Compound & Symmetry & System & Method & Remark & Result \\
\hline
tetragonal PdAgNi$_{8}$La$_{4}$Sb$_{6}$ & I-42m, no. 121 & - & r2SCAN meta-GGA & - & ρ$_{calc}$ 8.357 g/cc; avg. NN distance r$_{NN}$ 2.672 angstrom; length of lattice vector a 6.222 angstrom; unit-cell edge length c 20.23 angstrom; average Pd-site bond length (4 nearest neighbors) 2.515 angstrom \\
tetragonal Ni$_{2}$PtPdW$_{2}$ & P4mm, no. 99 & - & r2SCAN meta-GGA & - & ρ$_{calc}$ 15.87 g/cc; avg. NN distance r$_{NN}$ 2.627 angstrom; length of lattice vector a 2.692 angstrom; unit-cell edge length c 11.36 angstrom; average Pd-site bond length (12 nearest neighbors) 2.768 angstrom \\
CuAl2PSe2 & I-4m2 & - & HSE06 hybrid DFT & - & ρ$_{calc}$ 3.967 g/cc; avg. NN distance r$_{NN}$ 2.394 angstrom; length of lattice vector a 3.895 angstrom; unit-cell edge length c 16.91 angstrom; average Se-site bond length (4 nearest neighbors) 2.421 angstrom \\
trigonal Al$_{3}$Ga$_{3}$P$_{4}$Sb$_{2}$ & P3m1, no. 156 & - & HSE06 hybrid DFT & - & ρ$_{calc}$ 3.925 g/cc; avg. NN distance r$_{NN}$ 2.412 angstrom; length of lattice vector a 4.027 angstrom; unit-cell edge length c 19.81 angstrom; average Sb-site bond length (4 nearest neighbors) 2.581 angstrom \\
orthorhombic NiMgO$_{2}$ & Pmmm, no. 47 & - & DFT (PBEsol) & - & ρ$_{calc}$ 5.327 g/cc; avg. NN distance r$_{NN}$ 2.074 angstrom; length of lattice vector a 2.937 angstrom; lattice constant b 2.942 angstrom; unit-cell edge length c 4.148 angstrom; average Ni-site bond length (6 nearest neighbors) 2.077 angstrom \\
Mg3Al2S5Se & R3 & - & HSE06 hybrid DFT & - & ρ$_{calc}$ 2.351 g/cc; avg. NN distance r$_{NN}$ 2.337 angstrom; length of lattice vector a 6.932 angstrom; unit-cell edge length c 18.64 angstrom; average Mg-site bond length (4 nearest neighbors) 2.471 angstrom \\
orthorhombic GaAlCoEr & Cmc2$_{1}$, no. 36 & - & DFT (PBEsol) & - & ρ$_{calc}$ 8.068 g/cc; avg. NN distance r$_{NN}$ 2.516 angstrom; length of lattice vector a 3.964 angstrom; lattice constant b 9.573 angstrom; unit-cell edge length c 7.005 angstrom; average Er-site bond length (13 nearest neighbors) 3.034 angstrom \\
LiIr2NaO6 & R3 & - & DFT (PBEsol) & - & ρ$_{calc}$ 8.198 g/cc; avg. NN distance r$_{NN}$ 1.968 angstrom; length of lattice vector a 5.281 angstrom; unit-cell edge length c 12.84 angstrom; average Na-site bond length (3 nearest neighbors) 2.105 angstrom \\
monoclinic HgAu$_{4}$Hf & C2/m, no. 12 & - & DFT (PBEsol) & - & ρ$_{calc}$ 17.69 g/cc; avg. NN distance r$_{NN}$ 2.859 angstrom; length of lattice vector a 9.238 angstrom; lattice constant b 3.690 angstrom; unit-cell edge length c 6.821 angstrom; lattice parameter β (conventional cell) 109.6 ° \\
Y2SnTe4 & P1 & Cm order & HSE06 hybrid DFT & - & ρ$_{calc}$ 5.455 g/cc; avg. NN distance r$_{NN}$ 3.035 angstrom \\
monoclinic Li$_{2}$Ge$_{2}$Te$_{3}$ & C2/m, no. 12 & - & HSE06 hybrid DFT & - & ρ$_{calc}$ 4.440 g/cc; avg. NN distance r$_{NN}$ 2.713 angstrom; length of lattice vector a 14.31 angstrom; lattice constant b 4.363 angstrom; unit-cell edge length c 7.295 angstrom; lattice parameter β (conventional cell) 117.1 ° \\
rhombohedral GaCo$_{3}$Mn$_{2}$S$_{8}$ & R-3m, no. 166 & - & DFT (PBEsol) & not the ground state & ρ$_{calc}$ 4.595 g/cc; avg. NN distance r$_{NN}$ 2.263 angstrom; length of lattice vector a 6.769 angstrom; unit-cell edge length c 16.75 angstrom; average Co-site bond length (6 nearest neighbors) 2.250 angstrom \\
monoclinic TiHfSe$_{4}$ & Cm, no. 8 & - & r2SCAN+D3(BJ) & - & ρ$_{calc}$ 6.363 g/cc; avg. NN distance r$_{NN}$ 2.573 angstrom; length of lattice vector a 12.66 angstrom; lattice constant b 7.310 angstrom; unit-cell edge length c 13.77 angstrom; lattice parameter β (conventional cell) 117.3 ° \\
monoclinic Al$_{5}$Ga$_{3}$PAs$_{7}$ & Pm, no. 6 & - & r2SCAN meta-GGA & - & ρ$_{calc}$ 4.147 g/cc; avg. NN distance r$_{NN}$ 2.433 angstrom; length of lattice vector a 6.912 angstrom; lattice constant b 3.996 angstrom; unit-cell edge length c 13.24 angstrom; lattice parameter β (conventional cell) 100.1 ° \\
C22H32O4 & P-1 & - & r2SCAN+D3(BJ) & - & ρ$_{calc}$ 1.295 g/cc; avg. NN distance r$_{NN}$ 1.151 angstrom; length of lattice vector a 6.085 angstrom; lattice constant b 6.185 angstrom; unit-cell edge length c 13.48 angstrom; average O-site bond length (2 nearest neighbors) 1.390 angstrom \\
monoclinic IrHf$_{2}$Si$_{2}$ & C2/m, no. 12 & - & r2SCAN meta-GGA & - & ρ$_{calc}$ 12.27 g/cc; avg. NN distance r$_{NN}$ 2.516 angstrom; length of lattice vector a 10.02 angstrom; lattice constant b 3.964 angstrom; unit-cell edge length c 9.391 angstrom; lattice parameter β (conventional cell) 118.6 ° \\
BaCoBi2 & Cmcm & spins alternating (001) planes & r2SCAN meta-GGA & - & ρ$_{calc}$ 8.530 g/cc; avg. NN distance r$_{NN}$ 2.896 angstrom \\
Li5Ge & R32 & - & DFT (PBEsol) & - & ρ$_{calc}$ 1.893 g/cc; avg. NN distance r$_{NN}$ 2.742 angstrom; length of lattice vector a 4.889 angstrom; unit-cell edge length c 13.64 angstrom; average Li-site bond length (12 nearest neighbors) 2.819 angstrom \\
cubic In$_{2}$Ge$_{2}$Te$_{7}$ & Fd-3m, no. 227 & - & r2SCAN meta-GGA & - & ρ$_{calc}$ 5.958 g/cc; avg. NN distance r$_{NN}$ 2.870 angstrom; length of lattice vector a 14.14 angstrom; mean distance between the Te site and its first-shell neighbors 2.864 angstrom \\
tetragonal Sn$_{2}$HgLu & P4/nmm, no. 129 & - & r2SCAN meta-GGA & - & ρ$_{calc}$ 10.59 g/cc; avg. NN distance r$_{NN}$ 3.102 angstrom; length of lattice vector a 4.385 angstrom; unit-cell edge length c 9.994 angstrom; average Hg-site bond length (12 nearest neighbors) 3.187 angstrom \\
tetragonal CuAg$_{2}$GeSe$_{4}$ & I-4, no. 82 & - & r2SCAN meta-GGA & - & ρ$_{calc}$ 5.778 g/cc; avg. NN distance r$_{NN}$ 2.445 angstrom; length of lattice vector a 5.897 angstrom; unit-cell edge length c 11.04 angstrom; average Ge-site bond length (4 nearest neighbors) 2.394 angstrom \\
tetragonal Zr$_{8}$C$_{4}$S & P-4m2, no. 115 & - & r2SCAN meta-GGA & - & ρ$_{calc}$ 6.090 g/cc; avg. NN distance r$_{NN}$ 2.275 angstrom; length of lattice vector a 4.773 angstrom; unit-cell edge length c 9.693 angstrom; average S-site bond length (6 nearest neighbors) 2.465 angstrom \\
orthorhombic CdSnPbTe$_{3}$ & Imm2, no. 44 & - & r2SCAN meta-GGA & - & ρ$_{calc}$ 7.142 g/cc; avg. NN distance r$_{NN}$ 3.084 angstrom; length of lattice vector a 4.477 angstrom; lattice constant b 6.393 angstrom; unit-cell edge length c 13.34 angstrom; average Cd-site bond length (6 nearest neighbors) 3.101 angstrom \\
trigonal InB$_{2}$NSb$_{2}$ & P3m1, no. 156 & - & r2SCAN meta-GGA & - & ρ$_{calc}$ 6.181 g/cc; avg. NN distance r$_{NN}$ 2.014 angstrom; length of lattice vector a 3.667 angstrom; unit-cell edge length c 9.089 angstrom; average In-site bond length (3 nearest neighbors) 2.240 angstrom \\
hexagonal GaFe$_{2}$La & P6$_{3}$/mmc, no. 194 & - & DFT (PBEsol) & - & ρ$_{calc}$ 7.226 g/cc; avg. NN distance r$_{NN}$ 2.470 angstrom; length of lattice vector a 4.178 angstrom; average Ga-site bond length (6 nearest neighbors) 2.420 angstrom \\
orthorhombic Bi$_{4}$Pt$_{4}$Zr$_{2}$Hf & Aem2, no. 39 & - & r2SCAN meta-GGA & - & ρ$_{calc}$ 12.15 g/cc; avg. NN distance r$_{NN}$ 2.749 angstrom; length of lattice vector a 9.233 angstrom; lattice constant b 9.232 angstrom; unit-cell edge length c 12.68 angstrom \\
cubic CN & F-43m, no. 216 & - & r2SCAN meta-GGA & - & ρ$_{calc}$ 3.441 g/cc; avg. NN distance r$_{NN}$ 1.598 angstrom; length of lattice vector a 3.690 angstrom; min. NN distance for C 1.598 angstrom \\
Pd4CoNiIn6 & I4/mmm & - & r2SCAN meta-GGA & - & ρ$_{calc}$ 10.16 g/cc; avg. NN distance r$_{NN}$ 2.775 angstrom; length of lattice vector a 4.533 angstrom; unit-cell edge length c 19.61 angstrom; average Co-site bond length (8 nearest neighbors) 2.741 angstrom \\
La5Bi3 & P63/mcm & - & DFT (PBEsol) & - & ρ$_{calc}$ 8.312 g/cc; avg. NN distance r$_{NN}$ 3.267 angstrom; length of lattice vector a 9.602 angstrom; unit-cell edge length c 6.613 angstrom; average Bi-site bond length (9 nearest neighbors) 3.411 angstrom \\
orthorhombic TaSn$_{2}$MnO$_{8}$ & Imm2, no. 44 & - & r2SCAN meta-GGA & - & ρ$_{calc}$ 7.155 g/cc; avg. NN distance r$_{NN}$ 1.980 angstrom; length of lattice vector a 6.624 angstrom; lattice constant b 6.755 angstrom; unit-cell edge length c 12.48 angstrom \\
CsCuIrCl6 & P312 & - & DFT (PBEsol) & - & ρ$_{calc}$ 3.873 g/cc; avg. NN distance r$_{NN}$ 2.458 angstrom; length of lattice vector a 6.204 angstrom; unit-cell edge length c 7.735 angstrom; average Cu-site bond length (6 nearest neighbors) 2.432 angstrom \\
orthorhombic Ca$_{2}$SO & Pmma, no. 51 & - & r2SCAN meta-GGA & - & ρ$_{calc}$ 2.886 g/cc; avg. NN distance r$_{NN}$ 2.564 angstrom; length of lattice vector a 6.412 angstrom; lattice constant b 3.643 angstrom; unit-cell edge length c 6.318 angstrom; average Ca-site bond length (6 nearest neighbors) 2.651 angstrom \\